Simulation summary

gas-phase oxidative-addition pathway from RuCl₄ + CH₃CH₂I to Ru(C₂H₅)Cl₄I by PBE0-D3(BJ)//ωB97X-D3(BJ) (ωB97X-V for some structures) (remark: the same calculation in ωB97M-V missed its lab check on transition metals' reaction enthalpies; a ground state's spin is unsure; spin-contaminated; a species has a lower, rearranged form; a species is a high-lying triplet, not what would really form) => reaction enthalpy at 298 K 57.3 kJ/mol
β-Ga₂O₃ (C2/m), vacancy–H defect pair (Vac_Ga–Hᵢ), Ga site in a shell of 4 O, mean radius 1.84 Å, charge states +1 and 0 with net moments of 1 μB and 2 μB respectively, the +1 state being metastable by HISS (remark: may be a broken-symmetry spin state; one charge is never the lowest (negative U); the spin is unsure; such values missed their lab check) => emission width at 0 K (electron capture at charge +1) 0.61 eV
amorphous LaAlO3, reaction Al-O + NH3 → Al-NH2 + H-O of one molecule with one Al-O bond, at one 1.79 Å bond picked as typical, with the attacked Al bonded to 4 O, and the leaving O to 2 Al and 1 La at angles of 93° and 126° to the bond by PBE0-D3(BJ) on r2SCAN+rVV10 geometries (remark: barely checked against measurements; a learned potential made the glass; other bonds change too; probably about 0.2 eV too low, to judge by coupled cluster on molecules; the search is unsure in glasses with a metal; includes the molecule's move from another atom, where it may react more easily; the attacked bond doesn't fully break) => activation barrier (from the molecule's lowest state beside the bond) 1.10 eV
crystalline SiGe (F-43m) containing 6.25 O_Ge impurities per hundred Ge sites (1.5×10²¹ cm⁻³), ordered alloy, periodic array of neutral dopants, at the undoped r2SCAN lattice, site symmetry mm2, no spin-orbit coupling by HSE06 on r2SCAN geometries (remark: not checked against measurements) => computed band gap of the undoped host 1.091 eV
O_i in amorphous InGaZnO₄ with a low mass density of 5.53 g/cm³, at a site where it rests at charge 0 as a peroxide ion, with O bonded to Zn at 1.89 Å, In at 2.10 Å, and O bonded to Ga at 1.88 Å, Zn at 2.13 Å by HSE06 (relaxed in HSE06) (remark: a learned potential made the glass; not checked against measurements, and a related check on crystals missed; the RPA puts such levels lower in energy; one site in one model) => transition level below conduction band (0/-2) 1.10 eV
hafnium zirconium oxide (HfZrO₄) (P2₁), Ta at the Zr position (Ta_Zr), atomically ordered alloy, each species in equilibrium with its pure elemental phase by HSE (remark: a hybrid suits this metal reservoir poorly; not checked against measurements) => formation energy with Fermi level at valence band top (charge -3) 18.87 eV
bixbyite In2O3 (Ia-3), Tc on In's site, charge +1, spin 3/2, on the In site with 6 O at a mean 2.18 Å, about S6 symmetry, nucleus: Tc with 6 O at 2.04 Å, part of the defect and with the most spin by HSE (remark: transition-metal guests' couplings missed their lab check; the orbital term is left out, and may be large) => principal ⁹⁹Tc hyperfine value (smallest in size) -296 MHz, principal ⁹⁹Tc hyperfine value (middle in size) -320 MHz, principal ⁹⁹Tc hyperfine value (largest in size) -320 MHz, core-polarization part of the isotropic ⁹⁹Tc hyperfine coupling -79.9 MHz
the transition state of the gas-phase protolysis NbI5 + (CH3)2NNH2 → Nb(CH3N(CH3)NH)I4 + HI, singlet path by ωB97X-D3(BJ) => Nb-I distance (breaking bond) 4.05 Å, Nb-I Mayer bond order (breaking bond) 0.17, H-N distance (breaking bond) 1.10 Å, H-N Mayer bond order (breaking bond) 0.68, Nb-N distance (forming bond) 2.13 Å, Nb-N Mayer bond order (forming bond) 1.12
In-Ga-Zn oxide (amorphous, 1:3:6 metal atomic ratio), O atom (bonded to 1 Ga and 2 Zn; 3.05 Å from the defect) at interstitial H (charge +1; as a hydroxyl; nearest metals Zn at 2.4 Å, Zn at 2.4 Å, Zn at 2.5 Å, Ga at 2.6 Å and Zn at 2.6 Å) by LAK on r2SCAN geometries (remark: such values missed their lab check; a learned potential made the glass) => quadrupole coupling C_Q of ¹⁷O 5.32 MHz
In-Ga-Zn oxide (amorphous, 5:1:6 metal atomic ratio), Zn atom (bonded to 4 O; 3.41 Å from the defect) at an O vacancy holding one H (charge -1; as H on metal; the missing O was bonded to 1 In and 2 Zn; nearest metals Zn at 1.9 Å, Zn at 2.0 Å, In at 2.4 Å, In at 2.7 Å and Zn at 2.8 Å) by r²SCAN (remark: such values missed their lab check; a learned potential made the glass; metals trap two of the electrons, and in HSE06 such forms are almost never as stable as charge +1) => quadrupole coupling C_Q of ⁶⁷Zn 21.4 MHz, field-gradient asymmetry η 0.31
the reaction Ru(hfac)2(CO)2* → Ru(hfac)(CO)2* + hfac* on Ru(0001) precovered with 23.9 B per nm², 1.59 nm² cell, hfac: hexafluoroacetylacetonate by r2SCAN+rVV10//rev-vdW-DF2 (remark: the same calculation in rev-vdW-DF2 missed its lab check on clean surfaces' barriers; the surface itself rearranges; the search may have missed a lower arrangement of the layer; only an estimate, as no saddle converged) => activation barrier from the adsorbed reactant 1.15 eV, energy of the transition state relative to the gas-phase reactant -0.21 eV
hydrogen interstitial (H_i) in a-In-Ga-Sn-O with In:Ga:Sn = 1:1:1 by DD-PBE0 (remark: a learned potential made the glass; leaves out levels buried in the valence band) => standard deviation over sites of the filled Kohn-Sham level of H (charge -1) 0.27 eV
hafnium oxide (HfO₂) (Pca2₁), W at the Hf position (W_Hf), net magnetization 0 μB (q = +2), 1 μB (q = +1) by HSE (remark: such values missed their lab check) => relaxation energy (charge +2, from the geometry of charge +1) 0.97 eV, Huang Rhys factor (charge +2, from the geometry of charge +1) 21, effective phonon energy (charge +2, along the +2/+1 configuration coordinate) 38 meV, relaxation energy (charge +1, from the geometry of charge +2) 0.98 eV, Huang Rhys factor (charge +1, from the geometry of charge +2) 22, effective phonon energy (charge +1, along the +2/+1 configuration coordinate) 37 meV
diamond cubic Si (Fd-3m), Au on Si's site next to Sn on Si's site, in its lowest form at each charge by HSE (remark: the spin is unsure) => transition level above the valence band top at a hydrostatic volume change of -1.5% (0/-1) 0.766 eV, transition level above the valence band top at a hydrostatic volume change of +1.5% (0/-1) 0.774 eV, transition level above the valence band top at -2% biaxial strain in the (001) plane in the most favourable orientation (0/-1) 0.730 eV, transition level above the valence band top at +2% biaxial strain in the (001) plane in the most favourable orientation (0/-1) 0.563 eV, transition level above the valence band top at -1% strain under uniaxial stress along [110] in the most favourable orientation (0/-1) 0.652 eV, transition level above the valence band top at +1% strain under uniaxial stress along [110] in the most favourable orientation (0/-1) 0.767 eV
Cl_O defect in a-Ga-Zn-O (Ga/Zn = 2/1), mean over sites, Fermi level at the conduction band minimum, against ½Cl₂ and ½O₂ by HSE (remark: a learned potential made the glass; not checked against measurements) => formation energy (charge +1) 2.58 eV
4H-SiC (P63mc), S on C's site next to Ti on Si's site, in its lowest form at each charge by HSE (remark: not checked against measurements) => lowest principal value of the elastic dipole (positive if it expands the crystal) (charge +2, Fermi level at the valence band top) 1.8 eV, middle principal value of the elastic dipole (positive if it expands the crystal) (charge +2, Fermi level at the valence band top) 27.8 eV, highest principal value of the elastic dipole (positive if it expands the crystal) (charge +2, Fermi level at the valence band top) 27.8 eV